Computed values

## Sr₂NiZrO₆ (Fm-3m)
HSE06 results
calculated smallest direct band-gap energy Eg,dir: 2.25 eV
calculated band gap with SOC: 2.24 eV

## Ba3Y2F12 (P4/mbm)
HSE06 results
calculated smallest direct band-gap energy Eg,dir: 9.40 eV
calculated band gap with SOC: 9.39 eV